Simulation summary

Task: estimate the BEEF-vdW on rescaled rev-vdW-DF2 geometries result for Si-terminated tetragonal MoSi2(112) with subsurface interstitial F (most favorable subsurface site in the top 2.15 Å for the most weakly adsorbed atom at a coverage of 4.8 F atoms per nm² (4 per supercell), the rest left on the surface) (remark: the same calculation in rev-vdW-DF2 missed its lab check on pure metals; a host atom moved far off its site).
Answer: energy relative to the F adatom 3.81 eV